Calculated properties

When SnTiZrS6 in P1 is calculated with PET-OMat-S+D3(BJ) (machine-learned potential), the volume per atom is 21.1 Å³ per atom.